{"compound": "diffusion of the Ti vacancy along the Σ5 (310)[001] symmetric tilt grain boundary in rock-salt TiN", "method": "RPBE", "remark": "not checked against measurements", "defect formation energy at the boundary minus that of the same defect in bulk TiN [eV]": -0.28}